Simulation summary

We ran rev-vdW-DF2 on SiCl$_3$ on Si-terminated NbSi$_2$(10$\bar{1}$2) (remark: this method missed its lab check) and found that its reaction energy to form it from the gases HCl, SiH$_4$ and H$_2$ is -3.30 eV. When the CH$_3$NCCH/Ru(10$\bar{1}$1) adsorption system is calculated with r2SCAN+rVV10//rev-vdW-DF2 (remark: the same calculation in rev-vdW-DF2 missed its lab check), the reaction energy to form it from the gases CH$_4$, NH$_3$ and H$_2$ is 2.26 eV. We ran ωB97M-V/SMD//B3LYP-D4 on HF$_2$⁻-induced Ge–Ge cleavage of GeH(GeH$_3$)F-GeH$_3$ in water (cluster model for Ge) (1 M etchant, 3 more waters treated explicitly, associative channel) (remark: this method missed its lab check; the change with temperature is unreliable; ωB97M-V's barriers for Ge and SiGe are far above those from measured etch rates) and found that its effective activation Gibbs energy at 80 °C (maximum rise above the lowest preceding minimum, reactants included) is 146.2 kJ/mol and its log10 of the reaction rate per bond in 1/s from the Eyring equation at 80 °C with 1 M etchant is -8.8. We ran DFT (PBEsol) on the coincidence interface of Ru(0001) with N-terminated TiN(111) (16:13 supercell match, relative rotation 13.9°, with the strain (0.3% and 0.3%) applied to TiN) (remark: the same calculation in r2SCAN missed its lab check; an idealized interface) and found that its interfacial work of adhesion is 3.21 J m-2. When Au substituting for Se in free-standing monolayer 2H-WSe$_2$ is calculated with hybrid DFT (HSE06) (remark: such sites, shapes and spins missed their lab check), the total spin moment, charge state -1 is 2 μB, the nearest-neighbor Au–W distance in charge state -1 is 2.73 Å and the Bader partial charge on the Au atom, cell charge -1 is -0.37 e. We ran DFT (PBEsol) on tetragonal (P42/nmc) ZrO2 with Ce on 6.25% of the cation sites (clamped to the polar phase's (111) plane at +1% biaxial strain, in its own lowest orientation, one quasi-random Zr30Ce2O64 cell) (remark: not checked against measurements) and found that its shortest lattice parameter of the pseudocubic cell is 5.106 Å, its intermediate pseudo-cubic cell parameter is 5.111 Å and its pseudocubic long-axis length is 5.225 Å. We ran DFT (r2SCAN) on an In atom (bonded to 5 O at 2.05 to 2.24 Å) (the higher in coupling of 2 such) in amorphous In-Ga oxide (In:Ga = 3:1) (defect-free, quenched sample 3) (remark: such values missed their lab check, which had only other elements; a learned potential made the glass) and found that its C_Q (e²qQ/h) of ¹¹⁵In is 310 MHz and its electric field gradient asymmetry parameter is 0.65. When dissociative ionization of gaseous BF(NH$_2$)$_2$ into B(NH$_2$)$_2$ + F⁺ + 2 e⁻ by electron impact is calculated with CCSD(T)//ωB97X-D3(BJ) (remark: not checked against measurements), the thermochemical threshold E$_{th}$(0 K) is 24.55 eV. We ran hybrid DFT (HSE06) on RhBi$_3$ in Pnma (r2SCAN-relaxed structure, b < a < c) (remark: without dispersion, so weakly bound layers or chains may lie too far apart) and found that its ballistic conductance per unit area across the (001) plane is 0.285 ×10¹⁵ S/m², its ballistic conductance per unit area across the (100) plane is 0.266 ×10¹⁵ S/m², its ballistic conductance per unit area across the (010) plane is 0.418 ×10¹⁵ S/m², its ballistic conductance per unit area across the (110) plane is 0.399 ×10¹⁵ S/m², its ballistic conductance per unit area across the (101) plane is 0.283 ×10¹⁵ S/m² and its ballistic conductance per unit area across the (011) plane is 0.403 ×10¹⁵ S/m². When the reaction Co(Cp)* → Co(cyclo[CCHCHCHCH])* + H* on Co(0001) is calculated with r2SCAN+rVV10//rev-vdW-DF2 (remark: the same calculation in rev-vdW-DF2 missed its lab check), the intrinsic activation energy of the surface step, from the adsorbed reactant is 1.04 eV. When the gas-phase reaction Te(tBu)2 → TeH(tBu) + Me2C=CH2 is calculated with ωB97M-V//PBE0-D3(BJ) (remark: not checked against measurements), the reaction enthalpy at 298 K is 71.8 kJ/mol, the reaction Gibbs free energy at 298 K and 1 bar is 15 kJ/mol, the reaction Gibbs free energy at 500 K and 1 bar is -25 kJ/mol and the reaction Gibbs free energy at 700 K and 1 bar is -65 kJ/mol. We ran RPBE//rev-vdW-DF2 on the reaction SiCH3* → CH3* + Si* on Si-terminated ZrSi2(021) (axes c < a < b) (remark: not checked against measurements) and found that its energy of reaction with all species adsorbed separately is 0.02 eV. When the Sb$_\text{Al}$ defect in α-Al$_2$O$_3$ (energetically preferred configuration in each charge state) is calculated with hybrid DFT (HSE06) (remark: not checked against measurements), the algebraically smallest eigenvalue of P$_{ij}$, the elastic dipole tensor, in the 0 charge state (positive if the crystal expands) is 14.2 eV, the second-largest principal component of the elastic dipole tensor for charge state 0 (positive if the defect expands the lattice) is 27.6 eV and the highest principal component of the elastic dipole tensor, P$_{max}$ (charge state 0, positive for expansion of the host) is 27.6 eV. When interstitial Mo in Dy2O3 in Ia-3 is calculated with DFT (r2SCAN) (remark: the spin is unsure; a lower state may be missing), the no. of unpaired electrons for defect charge +6 is 0.0, the no. of unpaired electrons for defect charge +5 is 1, the no. of unpaired electrons for defect charge +4 is 2, the no. of unpaired electrons for defect charge +3 is 3, the no. of unpaired electrons for defect charge +2 is 2 and the no. of unpaired electrons for defect charge +1 is 1. We ran r2SCAN+rVV10 on the reaction Ru(tmm)(CO)3 → Ru(tmm)(CO)2* + CO (Ru(tmm)(CO)3 = tricarbonyl(trimethylenemethane)ruthenium) at a full inhibitor layer of butylphosphonic acid (bound by BuPO3H2 + OH* → PC4H10O3* + H2O; 1.4 per nm²) on native oxide of tungsten, modeled as amorphous WO$_3$ with 4.1 OH per nm² (1.46 nm² of surface per supercell) (remark: an unconfirmed saddle; one patch of a glass that a learned potential made) and found that its r‡(Ru–O) for the reacting atoms is 2.72 Å and its r‡(Ru–C) for the reacting atoms is 2.80 Å. We ran ωB97M-V without VV10//ωB97X-D3(BJ) on gaseous Mo(C6H6)(CO)2 (name: (benzene)dicarbonylmolybdenum) and found that its net dipole moment is 3.85 D.